First-principles data

AlB2-type CaGa₂ [P6/mmm, no. 191], r2SCAN lattice parameters and atomic positions
functional: LAK
remark: the lattice has imaginary phonons at 295 K in one or more functionals
Sharvin conductance per unit area through the (0001) plane: 0.475 ×10¹⁵ S/m²
Sharvin conductance per unit area through the (10-10) plane: 0.459 ×10¹⁵ S/m²
Sharvin conductance per unit area through the (11-20) plane: 0.462 ×10¹⁵ S/m²
Sharvin conductance per unit area through the (10-11) plane: 0.470 ×10¹⁵ S/m²

bare W(110) slab, reaction [C2H3O2]* + Hf(OtBu)4 → OtBu* + [C2H3O2]Hf(OtBu)3* (Hf(OtBu)4 = tetrakis(tert-butoxo)hafnium) at a full inhibitor layer of acetic acid (bound by AcOH → C2H3O2* + ½ H2; 7.4 per nm²), 1.48 nm² slab cell, gas phase at 10 Pa
functional: transition-state theory on r2SCAN+rVV10
remark: not checked against measurements; a surface atom is drawn up, over an unknown barrier; from a constrained structure, not a true saddle; with estimated vibrations
lg(A/s⁻¹) for the forward reaction of the adsorbed reactant, T = 250 °C: 9.7
log10 of the forward rate constant from the adsorbed state (s⁻¹) at 250 °C: -69.5

β-silicon nitride [P6₃/m, no. 176], substitutional rhenium on the silicon site, spin-polarized, total moment 2 μB at charge state -5 and 1 μB at charge state -6
functional: r²SCAN
remark: an unsure charge correction; such values missed their lab check
E_rel (q = -5, from the q = -6 geometry): 0.71 eV
Huang–Rhys S of the final charge state -5 after a vertical transition at the geometry of charge state -6: 13
effective phonon energy at charge -5, -5/-6 configuration coordinate: 45 meV
E_rel (q = -6, from the q = -5 geometry): 0.77 eV
Huang–Rhys S of the final charge state -6 after a vertical transition at the geometry of charge state -5: 14
effective phonon energy at charge -6, -5/-6 configuration coordinate: 46 meV

aqueous process that converts HCl + Zn(OH)(OZn(OH)(H₂O)₂)(H₂O)₂ to ZnCl(OH)(H₂O)₂ + Zn(OH)₂(H₂O)₂, undissociated solutes at 1 mol L⁻¹ in pure water, no explicit solvent molecules
functional: r2SCAN-D4/SMD//B3LYP-D4
remark: checked against only a few measurements
change in Gibbs energy on reaction at 25 °C: -42.7 kJ mol⁻¹

amorphous Al₂O₃ surface bearing 7.2 OH groups per nm², reaction O-H* + PH2(tBu) → O-PH(tBu)* + H2 (PH2(tBu) = (tert-butyl)phosphine), 1.11 nm² surface unit cell
functional: ωB97M-V//r2SCAN+rVV10
remark: r2SCAN+rVV10 missed its lab check on barriers; a lower path may exist; one patch of a glass that a learned potential made; the slab has a lower form
barrier height measured from the adsorbed state: 2.72 eV
ETS − E(separated reactants): 1.77 eV

wz-AlN with a cation-site La concentration of 8.33%, (0001) film under +1% biaxial strain, one quasirandom Al₄₄La₄N₄₈ supercell, lowest of the unconstrained polarization-reversal paths found, 48 f.u. reversed
functional: HSE06 on r2SCAN+rVV10 geometries
calculated electronic band gap (at the transition state): 3.82 eV

Cu₂O(100) slab with 5.6 bridge-bonded OH per nm² (native Cu oxide model), reaction C3H9OSi* + H2O → C3H10OSi + OH* at a full inhibitor layer of (dimethylamino)trimethylsilane (bound by SiMe3(NMe2) + H* → SiC3H9* + C2H7N; 2.8 per nm²), 1.43 nm² surface unit cell
functional: r2SCAN+rVV10
d_O-Cu (new bond, product state): 1.85 Å

amorphous indium gallium oxide with an atomic In:Ga ratio of 1:1, O atom (neighbours Ga at 1.83 Å (which has 4 O), Ga at 1.86 Å (4 O), Ga at 1.96 Å (5 O)), defect-free, melt-quenched sample 3, broadened by 1 eV, energy scale aligned to the experimental peak of ZnO
functional: r2SCAN with a full core hole
remark: not checked against measurements; a learned potential made the glass
σ_peak (O K-edge absorption, 1st of 2 peaks): 1.37 Mb
O K-edge XAS intensity at the top of peak 2 of 2 (as a cross section): 0.44 Mb

gas-phase reaction SiMe3(NHSiMe3) + NH3 → SiMe2(NH2)(NHSiMe3) + CH4
functional: PBE0-D3(BJ)
enthalpy of reaction at 298 K: -62.1 kJ mol⁻¹
reaction entropy ΔSr (298 K, 1 bar): -8 J/(mol K)

In-Ga-Zn oxide (amorphous, 4:2:3 metal atomic ratio), Zn atom (bonded to 4 O; to 5 O without the defect; 3.96 Å from the defect) at interstitial H (charge -1; as a hydroxyl; nearest metals In at 2.3 Å, Zn at 2.5 Å, In at 2.6 Å, Zn at 2.8 Å and In at 2.9 Å)
functional: r²SCAN
remark: not checked against measurements; a learned potential made the glass; metals trap two of the electrons, and in HSE06 such forms are almost never as stable as charge +1; includes a lasting rearrangement of the glass; without the cell's charged background, about 0.2 eV higher per unit of positive charge; with the core hole its sign may differ
initial-state Zn 1s binding energy relative to the average for zinc in the defect-free film: 0.04 eV
initial-state zinc 1s core-electron binding energy minus that of the same atom without the defect: 0.17 eV

gas-phase DEA reaction e⁻ + C₄H₂ → C₂H⁻ + C₂H, parent molecule: butadiyne
functional: PBE0-D3(BJ)//ωB97X-D3(BJ)
remark: not checked against measurements
thermochemical threshold Eth(0 K): 4.27 eV

amorphous-phase InGaZnO₄, O atom (neighbours Ga at 2.00 Å (which has 6 O), In at 2.17 Å (4 O), In at 2.21 Å (5 O), Ga at 2.23 Å (4 O); 2.57 Å from the defect) at an O vacancy holding one H (charge +1; as H on metal; the missing O was bonded to 2 In and 1 Ga; nearest metals Ga at 1.9 Å, In at 2.1 Å, In at 2.7 Å, In at 3.5 Å and In at 3.6 Å)
functional: r2SCAN ΔSCF
remark: not checked against measurements; a learned potential made the glass; without the cell's charged background, about 0.2 eV higher per unit of positive charge
oxygen 1s core-level binding energy minus its mean value in the film without defects: -0.49 eV